Compound  System  Method  Remark  Result
In-Ga-Zn oxide (amorphous, 2:1:3 metal atomic ratio)  O atom (neighbours Ga at 1.92 Å (which has 5 O), Zn at 1.98 Å (5 O), Zn at 1.98 Å (4 O), Ga at 2.14 Å (4 O); 2.7 Å from the defect) at an O vacancy (charge 0; the missing O was bonded to 1 In, 1 Ga and 2 Zn; nearest metals Ga at 1.7 Å, In at 1.9 Å, Zn at 2.0 Å, Zn at 2.6 Å and Ga at 2.8 Å)  HSE06 ΔSCF on r2SCAN geometries  not checked against measurements; a learned potential made the glass; it may ionize in a larger cell  core-level O 1s binding-energy shift (relative to its element's mean in the defect-free film) -0.20 eV
wurtzite aluminum nitride  N–H defect pair (N<sub>i</sub>–H<sub>i</sub>), in the q = -2 charge state  r²SCAN  -  Bader charge of Al (one atom 2.7 Å from the defect's centre) 2.40 e; Bader charge of Al (one atom 2.8 Å from the defect's centre) 2.41 e; Bader charge of N (one atom 2.9 Å from the defect's centre) -2.37 e; Bader charge of N (mean over 2 atoms 3.0 Å from the defect's centre) -2.39 e; Bader charge of N (one atom 3.6 Å from the defect's centre) -2.39 e; Bader charge of N (mean over 2 atoms 3.7 Å from the defect's centre) -2.38 e
product complex of the gas-phase oxygen transfer Ru(C6H6) + N2O → RuO(C6H6) + N2  spin multiplicity 3  PBE0-D3(BJ)//ωB97X-D3(BJ) (ωB97X-V for some structures)  not checked against measurements  enthalpy at 298 K relative to the separated reactants -276.3 kJ/mol
gas-phase ion-pair formation e⁻ + AuCl(PMe3) → Au(PMe3)⁺ + Cl⁻ + e⁻  -  PBE0-D3(BJ)//ωB97X-D3(BJ)  not checked against measurements  thermochemical threshold energy at 0 K 6.69 eV
Lu-doped m-Hf<sub>0.5</sub>Zr<sub>0.5</sub>O<sub>2</sub> (P21/c), 6.25 cat% Lu, with 1.56% compensating O vacancies  epitaxial constraint: polar phase (001), biaxial strain +2%, orientation of lowest energy for this phase, 1 SQS, Hf<sub>15</sub>Zr<sub>15</sub>Lu<sub>2</sub>O<sub>63</sub>  r2SCAN+rVV10  -  effective coordination number of Lu 6.3; mean bond length of Lu 2.202 Å; effective coordination number of Hf 6.6; mean bond length of Hf 2.124 Å; effective coordination number of Zr 6.6; mean bond length of Zr 2.138 Å
clean Si-Co-Si trilayer-terminated CoSi<sub>2</sub>(111)  Si atom (in C3H9Si; bonded to 3 C, and to Co of the surface) of reacted SiHMe3 (split into C3H9Si (on Co) and H (on Co and Si)), adsorbate coverage of 0.91 per nm²  r2SCAN ΔSCF on r2SCAN+rVV10 geometries  not checked against measurements; other products may be lower  core-level Si 2p3/2 binding-energy shift (relative to Si bonded to H and 3 C in gaseous SiHMe3, after adding the adsorbate-free surface's work function) -1.50 eV; initial-state part of the Si 2p3/2 shift (relative to Si bonded to H and 3 C in gaseous SiHMe3, after adding the adsorbate-free surface's work function) 1.20 eV; final-state (screening) part of the Si 2p3/2 shift (relative to Si bonded to H and 3 C in gaseous SiHMe3, after adding the adsorbate-free surface's work function) -2.70 eV
freestanding HfO<sub>2</sub> membrane with (100) faces and 6 cation layers, derived from the antipolar orthorhombic Pbca polymorph  indexing cell 10.0 Å × 5.2 Å × 5.0 Å, H<sub>2</sub>O uptake of 2 per 26 Å² per side  HSE06 on r2SCAN+rVV10 geometries  this method missed its lab check; sensitive to the arrangement of H; the k-mesh can miss a band edge  ionisation energy (from the bulk band edge, mean of both faces) 8.18 eV
S substituting for Ni at the metastable form of the coincidence interface of Si-terminated NiSi2(111) with N-terminated TiN(111)  1 solute per 0.88 nm², 7:12 surface unit cell match, twist angle 10.9°, TiN strain -2.8% and -2.8%  RPBE  not checked against measurements; an idealized interface, with no sites tried inside the TiN; the clean interface may be only metastable  segregation energy from a substitutional site in bulk NiSi2 (negative if bound) (most stable site) -2.93 eV
gaseous TiCl3(OSiH3)⁺  doublet, cation of: trichloro(siloxo)titanium  ωB97X-D3(BJ)  the ion is at best metastable  zero-point energy 0.927 eV
hydroxylated monoclinic ZrO2(-111), with 4.5 bridging OH per nm²  reaction O-H* + Hf(NMe2)4 → O-Hf(NMe2)3* + HNMe2 (Hf(NMe2)4 = tetrakis(dimethylamido)hafnium) at a full inhibitor layer of aniline (bound by aniline + OH* → C6H6N* + H2O; 2.3 per nm²), less one molecule per cell,, 1.33 nm² cell, gas at 10 Pa  transition-state theory on optB88-vdW//r2SCAN+rVV10  not checked against measurements; other bonds change too; with estimated vibrations  log10 of the reaction probability per collision (250 °C) 0.0
gas-phase ion-pair formation e⁻ + GeHMe3 → GeMe3⁺ + H⁻ + e⁻  -  CCSD(T)//ωB97X-D3(BJ)  not checked against measurements  thermochemical threshold energy at 0 K 9.28 eV
aqueous equilibrium [SiF(OH)4]⁻ ⇌ [SiO2F(OH)]²⁻ + H2O + H⁺  -  r2SCAN-D4/SMD//B3LYP-D4 with 12 explicit outer waters  the same calculation in ωB97M-V/SMD missed its lab check; the method's mean absolute error on like measurements is 2.6 log units  pKa at 25 °C 7.3